1. Mg14NbGa [P-6m2], neutral vacancy on the Mg sublattice (V_Mg) (next to 12 Mg), 32-atom cell, from the pure elements: HSE06 (remark: doubtful: it includes the strain energy of another functional's geometry) defect formation energy 0.52 eV
2. rubidium tellurate [I4/mmm], neutral Ar interstitial (Ar_i), 35-atom cell, from the pure elements: HSE06 (remark: doubtful: it includes the strain energy of another functional's geometry) defect formation energy 3.49 eV
3. GaSeS [P1], neutral vacancy on the Ga sublattice (V_Ga) (next to 2 S and 2 Se), 36-atom cell, from the pure elements: r2SCAN defect formation energy 2.76 eV
4. ScHfN2 [R-3m], neutral vacancy on the Hf sublattice (V_Hf), 28-atom cell, from the pure elements: HSE06 (remark: doubtful: it includes the strain energy of another functional's geometry) defect formation energy 3.09 eV
5. ZrTiCSe [P63mc], neutral Ti self-interstitial (Ti_i), 32-atom cell, from the pure elements: LDA (remark: doubtful: it includes the strain energy of another functional's geometry) defect formation energy 3.27 eV
6. IrRh5S8 [I-4m2], neutral C interstitial, 28-atom cell, from the pure elements: PET-OMat-S (machine-learned potential) defect formation energy 2.52 eV
7. Ni3Se4O10Cl2 [C2/m], neutral vacancy on the Ni sublattice (V_Ni) (site 2 of 2), 38-atom cell, from the pure elements: r2SCAN (remark: not the ground state) defect formation energy 4.68 eV
8. TiTa2VSi8 [C2], neutral antisite Ti on the Si sublattice (Ti_Si) (next to 2 Si, 4 Ta and 2 V), 36-atom cell, from the pure elements: MS0 (remark: doubtful: it includes the strain energy of another functional's geometry) defect formation energy -0.57 eV
9. Nb3Te2 [I4/mmm], neutral antisite Nb on the Te sublattice (Nb_Te), 25-atom cell, Te-rich: HSE06+D3(BJ) (remark: doubtful: it includes the strain energy of another functional's geometry) defect formation energy 3.85 eV
10. Y6Rh5Pd [Cmmm], neutral vacancy on the Y sublattice (V_Y) (next to 2 Pd and 6 Rh), 36-atom cell, from the pure elements: PBEsol defect formation energy 3.18 eV
11. Ba4Sc3O10 [I4/mmm], neutral vacancy on the Ba sublattice (V_Ba) (9-fold site), 34-atom cell, from the pure elements: HSE06 (remark: doubtful: it includes the strain energy of another functional's geometry) defect formation energy 10.55 eV
12. Mg2ScPd3 [P4/mmm], neutral vacancy on the Mg sublattice (V_Mg), 48-atom cell, from the pure elements: PBEsol defect formation energy 2.34 eV
13. La2Pd3AuP4 [P-4m2], neutral antisite Au on the Pd sublattice (Au_Pd) (4-fold site), 40-atom cell, from the pure elements: r2SCAN defect formation energy 0.92 eV
14. Y2Pt4Ge3Si [P-4m2], neutral H interstitial, 30-atom cell, from the pure elements: HSE06 (remark: doubtful: it includes the strain energy of another functional's geometry) defect formation energy 0.24 eV
15. Pd5CuSe8 [I-4m2], neutral Se vacancy (next to 1 Cu and 3 Pd), 28-atom cell, from the pure elements: PBEsol defect formation energy 1.30 eV
16. CaAg4P2 [P42/mnm], neutral antisite Ag on the Ca sublattice (Ag_Ca), 28-atom cell, from the pure elements: PBEsol defect formation energy 3.83 eV
17. InGa2Al2P5 [I-4m2], neutral vacancy on the P sublattice (V_P) (next to 2 Al and 2 Ga), 30-atom cell, from the pure elements: r2SCAN+SOC (remark: doubtful: it includes the strain energy of another functional's geometry) defect formation energy 4.27 eV
18. ordered Sn0.125Ge0.125Si0.75 [Pmm2], neutral vacancy on the Si sublattice (V_Si) (site 3 of 6), 32-atom cell, from the pure elements: MACE-MPA-0 (machine-learned potential) defect formation energy 1.27 eV
19. ordered Sn0.4375Si0.0625Ge0.5 [P1], neutral F interstitial (F_i), 32-atom cell, from the pure elements: r2SCAN (remark: doubtful) defect formation energy -2.68 eV
20. MgCd2SeTe2 [Cm], neutral vacancy on the Te sublattice (V_Te) (site 2 of 4), 36-atom cell, from the pure elements: PBEsol defect formation energy 2.71 eV
21. ordered WSe0.5Te1.5 [P-3m1], neutral H interstitial (H_i), 48-atom cell, from the pure elements: r2SCAN+rVV10 (remark: doubtful) defect formation energy 0.72 eV
22. CoAl6Si2 [P31m], neutral Si vacancy, 27-atom cell, from the pure elements: r2SCAN defect formation energy 1.33 eV
23. Sr6ZnIn [C2/m], neutral H interstitial (H_i), 32-atom cell, from the pure elements: PBEsol defect formation energy -0.73 eV
24. La5Ru2Au [Fmmm], neutral vacancy on the Ru sublattice (V_Ru), 32-atom cell, from the pure elements: HSE06 (remark: doubtful: it includes the strain energy of another functional's geometry) defect formation energy 1.22 eV
25. CaMg5Se6 [C2/m], neutral Se self-interstitial (Se_i), 36-atom cell, from the pure elements: HSE06 (remark: doubtful: it includes the strain energy of another functional's geometry) defect formation energy 1.86 eV
26. Hf3Cu4Si4 [C2/m], neutral antisite Cu on the Hf sublattice (Cu_Hf) (6-fold site), 33-atom cell, from the pure elements: r2SCAN defect formation energy 2.72 eV
27. HfZr2MoC4 [R3m], neutral antisite Hf on the Zr sublattice (Hf_Zr) (site 1 of 2), 32-atom cell, from the pure elements: HSE06 (remark: doubtful: it includes the strain energy of another functional's geometry) defect formation energy -0.12 eV
28. Ru3Rh2CoAl6 [Immm], neutral antisite Co on the Ru sublattice (Co_Ru) (site 2 of 2), 24-atom cell, from the pure elements: r2SCAN defect formation energy 0.48 eV
29. LaCo2BP [I4mm], neutral P vacancy, 25-atom cell, from the pure elements: r2SCAN defect formation energy 3.77 eV
30. ordered InP0.4As0.6 [Cm], neutral vacancy on the In sublattice (V_In) (site 5 of 5), 30-atom cell, from the pure elements: MACE-MPA-0 (machine-learned potential) defect formation energy 2.25 eV
31. ordered InP0.75As0.25 [P-4m2], neutral vacancy on the In sublattice (V_In) (next to 4 P), 32-atom cell, from the pure elements: BEEF-vdW (remark: doubtful: it includes the strain energy of another functional's geometry) defect formation energy 3.75 eV
32. TiCu3S4 [I-42m], neutral Cu vacancy (site 2 of 2), 32-atom cell, from the pure elements: r2SCAN defect formation energy 1.55 eV